Relaxed structures from a DFT study of La on Hf's site next to Ti on Hf's site in HfZrO4 (Pc); polar orthorhombic phase, Hf and Zr in alternate (001) planes

They can include metastable forms, forms that only their symmetry keeps from distorting, and reference structures, such as a clean host or a free molecule. Many lattices were held, and may come from another functional. Learned potentials proposed many of the starting structures, and made any amorphous part.

A supercell with the defect (22 Hf, 1 La, 96 O, 1 Ti and 24 Zr atoms, net moment 1 μB), relaxed in HSE06:
144
Lattice="-5.2731 -10.1022 5.0861 -5.25 5.0511 -10.1482 5.2808 -5.0511 -10.1641" pbc="T T T"
Zr -0.133 -1.215 -17.742
O -1.388 0.191 -16.455
O -1.443 -4.931 -16.436
O -0.721 -2.216 -15.951
Hf 0.199 -3.874 -15.229
Hf -2.44 -1.166 -15.219
Ti -2.383 -6.104 -15.107
O -3.758 -5.261 -14.029
O -1.175 -4.871 -13.97
O -3.816 -0.179 -13.961
O -1.189 0.187 -13.95
O -1.916 -7.184 -13.472
O -4.547 -2.906 -13.41
O 0.697 -2.878 -13.437
O -1.923 -2.175 -13.422
O -4.471 -7.886 -13.112
Zr -0.139 -6.247 -12.688
Zr -2.766 -3.863 -12.688
Zr 2.473 -3.867 -12.697
Zr -0.143 -1.176 -12.689
Zr -2.776 1.19 -12.671
Zr -2.743 -8.898 -12.625
Zr -5.436 -6.219 -12.632
O 3.755 -4.986 -11.48
O -4.035 -10.294 -11.369
O -1.385 -9.942 -11.403
O -4.033 -5.228 -11.417
O 1.186 -5.224 -11.41
O -1.411 -4.87 -11.417
O -4.029 -0.186 -11.409
O -1.398 0.188 -11.405
O -0.73 -7.267 -10.906
O -3.343 -2.857 -10.871
O 1.928 -2.845 -10.89
O -5.973 -2.2 -10.89
O -0.716 -2.194 -10.88
O -5.989 -7.228 -10.831
O -3.332 2.175 -10.839
O -3.294 -7.949 -10.731
Hf 0.195 -8.93 -10.17
Hf 0.188 -3.866 -10.157
Hf -2.436 -1.176 -10.151
Hf -2.465 -11.281 -10.148
Hf -5.08 -8.927 -10.143
Hf 2.795 -6.265 -10.131
Hf -2.439 -6.217 -10.134
Hf -5.071 -3.863 -10.147
Hf -5.069 1.18 -10.143
O -3.845 -10.295 -8.867
O -1.222 -9.89 -8.917
O -3.832 -5.22 -8.892
O 1.409 -5.24 -8.894
O -6.457 -4.868 -8.881
O -1.195 -4.858 -8.894
O -3.83 -0.2 -8.883
O -6.451 0.172 -8.872
O -1.189 0.168 -8.89
O 3.974 -4.991 -8.804
O -1.934 -12.294 -8.393
O 0.697 -7.916 -8.376
O 3.342 -7.308 -8.359
O 0.728 -2.86 -8.36
O -7.141 -2.197 -8.4
O -1.923 -2.183 -8.353
O -4.589 -7.924 -8.32
O -7.204 -7.213 -8.322
O -1.93 -7.185 -8.313
O -4.559 -2.865 -8.349
O -4.558 2.155 -8.334
Zr -0.172 -11.226 -7.661
Zr -2.804 -8.889 -7.631
Zr 2.459 -8.946 -7.586
Zr -5.416 -6.239 -7.6
Zr -0.146 -6.228 -7.612
Zr -7.986 -3.884 -7.649
Zr -2.782 -3.862 -7.612
Zr 2.481 -3.888 -7.625
Zr -5.421 -1.167 -7.647
Zr -0.147 -1.184 -7.611
Zr -2.785 1.178 -7.61
O 1.167 -10.221 -6.377
O -9.158 -5.279 -6.381
O -4.052 -10.27 -6.322
O -1.443 -9.779 -6.35
O -4.008 -5.253 -6.337
O 1.229 -5.22 -6.336
O -6.611 -4.828 -6.315
O -1.405 -4.843 -6.333
O -4.086 -0.201 -6.324
O -1.425 0.177 -6.329
O -0.793 -12.066 -5.931
O -3.367 -7.892 -5.785
O 1.904 -7.884 -5.8
O -5.987 -7.232 -5.784
O -0.696 -7.205 -5.774
O -3.421 -2.831 -5.807
O 1.905 -2.841 -5.818
O -8.224 -2.59 -5.832
O -0.739 -2.207 -5.81
O -3.364 2.186 -5.804
O -6.026 -2.21 -5.734
Hf -2.467 -11.216 -5.104
Hf -5.089 -8.911 -5.059
Hf 0.167 -8.92 -5.097
Hf -7.716 -6.215 -5.053
Hf -2.428 -6.237 -5.081
Hf 0.181 -3.87 -5.072
Hf -2.446 -1.183 -5.063
La 0.126 -13.864 -5.037
Hf -5.047 -3.967 -5.038
O -3.831 -10.272 -3.792
O -1.2 -9.923 -3.814
O -3.818 -5.238 -3.818
O -6.441 -4.89 -3.786
O -1.188 -4.878 -3.812
O -3.829 -0.187 -3.809
O -1.187 0.17 -3.813
O -9.014 -5.281 -3.698
O -1.855 -12.353 -3.369
O -4.558 -7.924 -3.26
O -7.174 -7.27 -3.256
O -1.929 -7.229 -3.268
O -4.56 -2.88 -3.275
O 0.707 -2.863 -3.275
O -1.914 -2.205 -3.301
Zr -2.798 -8.906 -2.521
Zr -5.429 -6.258 -2.505
Zr -0.146 -6.247 -2.543
Zr -2.775 -3.871 -2.538
Zr -0.148 -1.18 -2.513
O -4.069 -10.272 -1.251
O -4.039 -5.239 -1.269
O -1.404 -4.866 -1.257
O -1.435 -9.92 -1.244
O -3.367 -7.9 -0.702
O -5.992 -7.249 -0.694
O -3.369 -2.862 -0.746
O -0.709 -2.199 -0.71
Hf -2.478 -11.286 0.019
Hf -5.097 -8.923 0.036
Hf -2.449 -6.224 -0.008
O -3.837 -10.26 1.245
O -3.834 -5.226 1.237
O -4.55 -7.927 1.892
